First-principles data

| Formula | Theory | Remark | Heat of reaction at 298 K (ΔH) [eV] |
|---|---|---|---|
| reaction RuCp2(g) + CH3OH(g) → Ru(s) + 2 CpH(g) + HCHO(g) | ωB97M(2) with measured sublimation enthalpies | the same calculation in ωB97M-V missed its lab check | 1.85 |
| reaction MoH2(EtCp)2(g) + 9 CH3OH(g) → Mo(s) + 9 CO(g) + 14 CH4(g) | ωB97M(2) with measured sublimation enthalpies | the same calculation in ωB97M-V missed its lab check | -3.85 |
| reaction RhCl(PF3)2(g) + 1/3 Al(CH3)3(g) → Rh(s) + 1/3 AlCl3(g) + 2 PF3(g) + 1/2 C2H6(g) | ωB97M-V with measured sublimation enthalpies | this method missed its lab check | -1.91 |